First-principles data

Σ3(111) GB in Ir with interstitial C at site 1 in a 2× supercell by r²SCAN → grain boundary excess volume 0.577 angstrom, resistance-area product 0.52 fΩ m²
a (31-40) grain boundary in Ru with C in hole 2 by r²SCAN → grain boundary excess volume 0.440 angstrom, resistance-area product 0.831 fΩ m²
Cu Σ11(113) grain boundary with O at interstitial site 2 by r²SCAN → grain boundary excess volume 0.597 angstrom, resistance-area product 1.455 fΩ m²
a Σ9(114) grain boundary in Cu with S in hole 1 and C in hole 3 and its roomy atom taken out and S for its tight atom by r²SCAN → grain boundary excess volume 1.64 angstrom, resistance-area product 1.294 fΩ m²
Σ5(310) grain boundary in Mo with O in hole 3 and O for its roomy atom and O for its tight atom by r²SCAN → grain boundary excess volume 1.63 angstrom, resistance-area product 2.031 fΩ m²
Ru (11-22) grain boundary by r²SCAN → grain boundary excess volume 0.133 angstrom, resistance-area product 0.403 fΩ m²
Σ = 13 (134) CSL boundary in molybdenum with the expanded lattice site left vacant in a 2-fold cell by r²SCAN → grain boundary excess volume 0.297 angstrom, resistance-area product 0.874 fΩ m²
Mo Σ3(110) twist GB with C_i at site 1 by r²SCAN → grain boundary excess volume 0.247 angstrom, resistance-area product 1.347 fΩ m²
Mo Σ9(114) GB (model 2) with an interstitial S atom at position 3 by r²SCAN → grain boundary excess volume 0.711 angstrom, resistance-area product 1.291 fΩ m²
(11-21) grain boundary of Ru interstitially co-doped with S at site 1 and O at site 3 by r²SCAN → grain boundary excess volume 1.15 angstrom, resistance-area product 1.036 fΩ m²
a (10-11) grain boundary in Ru with O in hole 1 by r²SCAN → grain boundary excess volume 0.598 angstrom, resistance-area product 0.827 fΩ m²